Calculated properties

crystal; space group; system; theory; remark; electron affinity [eV]
(111) C10H13O11Pr surface; P-1; terminated by H over H2O, from the bulk band edges; r2SCAN+rVV10; 4f levels left out; 3.16
(100) AgInW2O8 surface; P2/c; terminated by half a plane of Ag over O, from the bulk band edges; r2SCAN meta-GGA; -; 2.36
(100) La2CuSbS5 surface; Ima2; terminated by half a plane of S over LaSbS, from the bulk band edges; HSE06 hybrid DFT; -; 3.68
(001) BaAu2SnS4 surface; C2221; terminated by half a plane of Ba over S, from the bulk band edges; r2SCAN+rVV10; -; 2.97
(10-10) AgScSe2 surface; P-3m1; terminated by Se over AgSc, from the bulk band edges; HSE06 hybrid DFT; -; 4.35
(20-1) YAlSe3 surface; Pm; terminated by AlSe (out of AlSe2) over Se, from the bulk band edges; r2SCAN+rVV10; -; 4.39
yavapaiite-type BaGe(PO4)2; C2/m; (100) surface, ending in O over O and P, from the bulk band edges; r2SCAN meta-GGA; -; 3.86
(10-11) Al2(HPO3)3 surface; P63/m; terminated by H over O and AlPO, from the bulk band edges; r2SCAN meta-GGA; -; 0.68